Calculated properties

Crystal, Case, Method, Remark, O-Al bond length (min) [Å], Maximum O–Al bond length [Å], O(surface)-Ti(adsorbate) bond distance [Å]
bare non-crystalline Al₂O₃, "surface O atom (bonded to 2 Al, and to Ti of the adsorbate; 0.1 Å above the adsorbate-free surface's top heavy atom; one of 2 alike) beside reacted TiCl4 (split into Cl3Ti (on Al and O) and Cl (on Al)), coverage 0.90 per nm²", r²SCAN+rVV10, "one small patch, and a learned potential made the glass; other products may be lower", 1.77, 1.88, 1.99